DFT results

triclinic AlIn$_{6}$PSb$_{6}$ (P1), Hg atom occupying an In lattice site (site 3 of 3), 1 in 12
functional: GGA-PBEsol
substitutional energy: 0.66 eV

InGa2P2Sb (Imm2), Si substituting for P (next to 4 Ga), 1 in 10
functional: r2SCAN+rVV10+SOC
remark: doubtful: it includes the strain energy of another functional's geometry
substitutional energy: 1.09 eV

rhombohedral Ca$_{3}$S$_{4}$Sb$_{2}$Te$_{2}$ (R$\bar{3}$m), As atom occupying a S lattice site (next to 3 Ca and 3 Sb), 1 in 16
functional: MACE-MPA-0+D3(BJ) (machine-learned potential)
substitutional energy: 1.65 eV

trigonal Si$_{2}$Ti (P3$_{2}$12), Ca atom occupying a Ti lattice site, 1 in 9
functional: HSE06 hybrid DFT
substitutional energy: 3.91 eV

monoclinic Ag$_{9}$In$_{2}$Sr$_{3}$ (C2/m), Al atom occupying an In lattice site, 1 in 4
functional: r2SCAN+SOC
substitutional energy: 0.39 eV

hexagonal Ga$_{5}$InSr$_{5}$ (P$\bar{6}$m2), Ca atom occupying a Sr lattice site (5-fold site), 1 in 15
functional: r2SCAN+D3(BJ)+SOC
substitutional energy: -0.10 eV

triclinic ordered Ga$_{0.2}$Al$_{0.8}$P$_{0.2}$As$_{0.8}$ (P1), S atom occupying an As lattice site (site 4 of 4), 1 in 12
functional: HSE06 hybrid DFT
remark: doubtful
substitutional energy: 0.54 eV

1T-Te$_{2}$Zr, Mg atom occupying a Zr lattice site, 1 in 9
functional: r2SCAN meta-GGA
remark: doubtful: it includes the strain energy of another functional's geometry
substitutional energy: 2.03 eV

trigonal Al$_{2}$BaMgZn$_{2}$ (P$\bar{3}$m1), Ga atom occupying a Zn lattice site, 1 in 8
functional: PET-OMat-S (machine-learned potential)
substitutional energy: -0.23 eV

SrNi2Al9 (P6/mmm), Cu substituting for Ni, 1 in 12
functional: BEEF-vdW
substitutional energy: 1.63 eV

rhombohedral Cr$_{4}$LaSe$_{8}$ (R$\bar{3}$m), Mn atom occupying a Cr lattice site (site 2 of 2), 1 in 8
functional: PET-OMat-S (machine-learned potential)
substitutional energy: -0.02 eV

orthorhombic AsBi$_{3}$S$_{6}$ (Cmc2$_{1}$), Te atom occupying a S lattice site (next to 1 As and 3 Bi), 1 in 24
functional: BEEF-vdW
remark: doubtful: it includes the strain energy of another functional's geometry
substitutional energy: 0.32 eV